Computed values

## α-cristobalite SiO2(101) with 4.9 single silanols per nm², S atom (in CoHS; bonded to H and Co; accepting an H bond from O) of the adsorbed product of the step O-Co(C5H5)* + H2S → O-Co(SH)* + CpH (earlier: CoCp2 binds at O-H and loses Cp as CpH), coverage 0.61 per nm²
PBEsol ΔSCF on r²SCAN+rVV10 geometries results
remark: its lab check passed, but had no case like this; the product may have lower forms
S 2p3/2 binding energy (referenced to the vacuum level of the adsorbate-free surface, calibrated to one measured line): 167.93 eV

## wurtzite aluminum nitride, Y-on-Al substitution paired with a N interstitial, charge +3, C1 symmetry, atom: the defect's N, with 2 N, 1 Al and 1 Y as neighbours
DFT-r2SCAN results
remark: the structure may be metastable in r2SCAN
on-site force constant along the stiffest axis (all other atoms fixed): 71.0 eV/Å²
on-site IFC (intermediate axis, other atoms fixed): 31.4 eV/Å²
lowest eigenvalue of the single-atom Hessian (all other atoms frozen): 15.8 eV/Å²

## Sn-O hydrolysis step in acidic wet etching of SnO₂ (modeled by the Sn(OH)F₂-OSn(OH)₃ cluster) with aqueous H₃O⁺, 3 additional explicit water molecules, 1 M etchant, hydrolysis
ωB97M-V/SMD//B3LYP-D4 results
remark: this method missed its lab check; the metal has fewer neighbors than in many solids, so may react far more easily than its film; the metal may hold too few waters; ωB97M-V's barriers on metals are below measured ones; forms with a further bridge, which can be much lower, were left out
gas-phase electronic component of the free-energy barrier at 25 °C: 132.2 kJ/mol
implicit solvation term in ΔG‡ (25 °C): -73.5 kJ/mol
zero-point energy contribution to the Gibbs free energy of activation at 25 °C: 1.4 kJ/mol
thermal enthalpy contribution to ΔG‡ at 25 °C: -2.4 kJ/mol
entropic contribution (−TΔS‡) to the Gibbs free energy of activation at 25 °C: 4.7 kJ/mol

## NiSi₂ (nickel disilicide) [Fm3̄m], vacancy-assisted Sc migration, from substitutional Sc on the Ni sublattice plus an Ni vacancy, the most stable pair having Sc on an Si site
RPBE on r²SCAN geometries results
remark: not checked against measurements; the host rearranges differently round the pair and the lone vacancy
solute–vacancy binding energy (positive = attractive): 1.78 eV